DFT results

compound; space group; method; lattice constant a [Å]; lattice constant b [Å]; lattice constant c [Å]; density [g/cm³]; mean distance to the nearest neighbour [Å]; shortest distance between two atoms [Å]; experiment
cadmium antimonide; Pbca; PBE; 6.601; 8.414; 8.722; 6.422; 2.854; 2.853; a = 6.47 Å (300 K, on the paper's own axes), density 6.92 g/cm³ (300 K)